DFT results

| Formula | Space group | Case | Method | Remark | Result |
|---|---|---|---|---|---|
| Na$_{4}$SrTe$_{2}$F$_{2}$ | #123 | at a pressure of 4 GPa | HSE06@PBE | - | calculated E$_{g}$^dir 1.041 eV |
| RuCo4Ni3 | Pmmm | - | DFT-r2SCAN | doubtful: it includes the strain energy of another functional's geometry | formation energy per atom 0.06 eV per atom |
| α-magnesium sesquicarbide | - | at a pressure of 12 GPa | DFT-HSE06 | - | calculated E$_{g}$^dir 3.546 eV; hole eff. mass (directional harmonic avg.) 1.087 m0; median of the energy distribution of optical transitions 6.179 eV |
| rock-salt NbC | Fm-3m | - | DFT (LDA) | - | DOS within ~0.2 eV of E$_{F}$ 0.370 states/eV per atom; average band velocity magnitude at E$_{F}$ 8.015 10⁵ m/s |
| Cu$_{2}$CdSiTe$_{4}$ | #40 | - | mBJ | doubtful | electron band mass 0.51 m0 |
| Ti$_{3}$VN$_{4}$ | #65 | (001)-plane biaxial strain: -1.5% | PET-OMAD-S (machine-learned potential) | - | strain-induced change in total energy 6.590 meV atom⁻¹; mean in-plane stress (negative in compression) -7.869 GPa |
| MgK$_{2}$SiTeSe$_{3}$ | #8 | - | DFT-PBEsol | - | E$_{onset}$ (α = 10 μm⁻¹) 3.030 eV; 589 nm reflectivity 21.44 %; index of refraction at 589 nm 2.725; Im(ñ) at 589 nm 0.000; index of refraction at 193 nm 1.974; Im(ñ) at 193 nm 2.135 |
| Ga4NAs2P | R3m | - | DFT-HSE06 | - | DOS within ~0.2 eV of E$_{F}$ 0.032 states/eV per atom |